{"compound": "tetragonal Ta₂PtNiCu₂Al₂", "space_group": "P4̄m2", "method": "DFT (PBEsol)", "formation enthalpy [eV per atom]": -0.34}
{"compound": "WCo", "space_group": "Pmma", "method": "BLYP", "formation enthalpy [eV per atom]": 0.05}
{"compound": "tetragonal Sc₅Sb₄Se", "space_group": "I4/m", "system": "uniaxial strain ∥ [100]: +1.5%, transverse dimensions constant", "method": "M11-L", "density of electronic states g(E) within roughly 0.2 eV on either side of the Fermi level [states/eV per atom]": 0.357}
{"compound": "rhombohedral IrCo₂CuAl₄", "space_group": "R3̄m", "method": "DFT (PBEsol)", "formation enthalpy [eV per atom]": -0.59}
{"compound": "rhombohedral GaP", "space_group": "R3̄m", "system": "shear strain of +4.5% between the [112̄0] and [11̄00] directions", "method": "DFT (PBEsol)", "remark": "doubtful", "static k value": 13.9, "experiment": "unstrained GaP (cubic, F-43m): static permittivity = 11.1"}
{"compound": "tetragonal Rb₂CaMgSb₂", "space_group": "P4̄m2", "method": "HSE06 hybrid DFT", "volume per atom [Å³/atom]": 37.5}
{"compound": "UAl2", "space_group": "Fd-3m", "system": "+1.6% uniaxial strain along [001]", "method": "DFT (PBEsol)", "remark": "without LO-TO splitting", "highest Γ-point phonon frequency [1/cm]": 442}
{"compound": "tetragonal Rb₂ZnSnTe₄", "space_group": "I4̄2m", "method": "r2SCAN meta-GGA", "average electron effective mass [mₑ]": 0.36}
{"compound": "tetragonal Nb₃Ni₄", "space_group": "I4/mmm", "system": "-1.5% equibiaxial strain in (110)", "method": "r2SCAN meta-GGA", "volume per atom [Å³/atom]": 13.5}
{"compound": "trigonal Hf₄SnS₇Se₃", "space_group": "P3m1", "method": "PET-OMAD-S+D3(BJ) (machine-learned potential)", "volume per atom [Å³/atom]": 21.2}
{"compound": "orthorhombic Rh₂Al₃In₃", "space_group": "Pmc2₁", "system": "pressure: 2 GPa", "method": "r2SCAN meta-GGA", "density of electronic states g(E) within roughly 0.4 eV on either side of the Fermi level [states/eV per atom]": 0.333}
{"compound": "La2TiGeO7", "space_group": "Cmc21", "method": "DFT (PBEsol)", "formation enthalpy [eV per atom]": -3.05}
{"compound": "orthorhombic Tl₂AgSb", "space_group": "Amm2", "method": "r2SCAN meta-GGA", "distance from Sb to its farthest first-shell neighbor [angstrom]": 3.303}
{"compound": "trigonal In₆TeSe₂S₃", "space_group": "P3m1", "system": "[112̄0] axis strained uniaxially by -2%", "method": "r2SCAN+D3(BJ)", "ΔE vs. the undeformed cell [meV/atom]": 2.402, "uniaxial tensile stress (negative in compression) [GPa]": -1.327}
{"compound": "triclinic As₄SeO₇", "space_group": "P1̄", "method": "MACE-MPA-0+D3(BJ) (machine-learned potential)", "formation enthalpy [eV per atom]": -1.14}
{"compound": "In2Ga2P3As", "space_group": "Pm", "system": "+1.5% biaxial strain in the (001) plane", "method": "r2SCAN meta-GGA", "a [angstrom]": 7.111, "length of lattice vector b [angstrom]": 4.108, "lattice parameter c [angstrom]": 7.015, "ρ_calc [g/cm³]": 4.622, "mean nearest-neighbour (NN) spacing [angstrom]": 2.447, "minimum distance from P to its nearest neighbors [angstrom]": 2.373}
{"compound": "tetragonal WAs", "space_group": "I4₁md", "method": "LDA+SOC", "density of electronic states g(E) within roughly 0.2 eV on either side of the Fermi level [states/eV per atom]": 0.623, "mean carrier speed at the Fermi energy [10⁵ m/s]": 4.009}
{"compound": "triclinic Rb₂Sb₂OSe₃", "space_group": "P1", "method": "DFT (PBEsol)", "Debye temperature from elastic constants [K]": 120.0}
{"compound": "monoclinic C₇H₈Te", "space_group": "P2₁", "method": "rVV10", "mean first-shell distance ⟨R⟩ for the Te site [angstrom]": 1.692}
{"compound": "orthorhombic V₅W₃Pd₄", "space_group": "Imm2", "method": "HSE06 hybrid DFT", "remark": "doubtful: it includes the strain energy of another functional's geometry", "total energy with respect to the I4mm configuration with 50% unlike-atom pairs [meV/atom]": -78.90}
{"compound": "tetragonal Zr₂MoC₂", "space_group": "P4/mbm", "method": "PET-OMAD-S (machine-learned potential)", "frequency of the lowest Γ-point optical mode (negative values denote imaginary frequencies) [1/cm]": 135.5}
{"compound": "tetragonal Mn₂InGe", "space_group": "P4/mmm", "method": "RPA@PBEsol", "remark": "doubtful: it includes the strain energy of another functional's geometry", "formation enthalpy [eV per atom]": 0.09}
{"compound": "tetragonal Ca₂VO₄", "space_group": "I4̄2d", "system": "magnetic ordering: ferromagnetic", "method": "PBEsol+U", "net spin moment [μB per atom]": 0.14}
{"compound": "orthorhombic Pd₃S", "space_group": "Cmcm", "method": "r2SCAN meta-GGA", "density of electronic states g(E) within roughly 0.2 eV on either side of the Fermi level [states/eV per atom]": 0.341}